Computed values

crystal  symmetry  system  theory  remark  result
intermetallic NiMn  P4/mmm, #123  -1.5% strain applied along the [001] axis  DFT (PBE)  doubtful  DOS within ~0.4 eV of E$_{F}$ 0.917 states/eV per atom
TaHfSSe$_{3}$  P3m1, #156  in the HfVSSe$_{3}$ lattice  rev-vdW-DF2  -  DOS within ~0.4 eV of E$_{F}$ 0.340 states/eV per atom
PtWO4  P2/c  -  revPBE  -  DOS within ~0.4 eV of E$_{F}$ 0.403 states/eV per atom
intermetallic W$_{2}$Al  P4$_{2}$/mnm, #136  -  DFT (PBEsol)  -  DOS within ~0.4 eV of E$_{F}$ 0.529 states/eV per atom
Ti$_{4}$HfS$_{5}$Se$_{5}$  P3m1, #156  -  DFT (r2SCAN)  -  DOS within ~0.4 eV of E$_{F}$ 0.208 states/eV per atom
NbW$_{3}$S$_{4}$Se$_{4}$  P$\bar{6}$m2, #187  -  rev-vdW-DF2  doubtful  DOS within ~0.4 eV of E$_{F}$ 0.226 states/eV per atom
LiZnC$_{12}$ (lithium zinc carbide)  P6/mmm, #191  (11$\bar{2}$0) biaxial strain, ε = +0.8%  DFT (PBEsol)  -  DOS within ~0.4 eV of E$_{F}$ 0.135 states/eV per atom
TaWSe4  C2/m  +2% uniaxial strain along [001]  vdW-DF  doubtful  DOS within ~0.4 eV of E$_{F}$ 0.455 states/eV per atom
TiVO$_{4}$ (titanium vanadium oxide)  P$\bar{4}$2$_{1}$m, #113  -  DFT (PBE)  -  DOS within ~0.4 eV of E$_{F}$ 0.387 states/eV per atom; near-E$_{F}$ spin polarization 86.12 %; largest local magnetic moment (spin contribution) 0.738 Bohr magnetons
VSi$_{5}$C$_{6}$  P$\bar{4}$m2, #115  +0.75% strain applied along the [001] axis  DFT (r2SCAN)  -  DOS within ~0.4 eV of E$_{F}$ 0.196 states/eV per atom
HfWS$_{2}$Se$_{2}$  Pm, #6  -  PBE+D3(BJ)  -  DOS within ~0.4 eV of E$_{F}$ 0.540 states/eV per atom
B2 W$_{0.5}$Mo$_{0.5}$  Pm$\bar{3}$m, #221  -  vdW-DF2  -  DOS within ~0.4 eV of E$_{F}$ 0.595 states/eV per atom; configurational energy (Cmmm ordering taken as zero) -8.182 meV per atom